DFT results

1. ordered Mg$_{0.5}$Zn$_{0.5}$Se$_{0.25}$Te$_{0.75}$ (Fmm2), under uniaxial strain of -1% in the [100] direction: r2SCAN maximum first-shell bond length around zinc 2.671 angstrom, avg. transverse strain ε$_T$ 0.279 %
2. BeZn3Te4 (Cm), +1% uniaxial strain along [001]: PBE maximum first-shell bond length around zinc 2.690 angstrom, avg. transverse strain ε$_T$ -0.251 %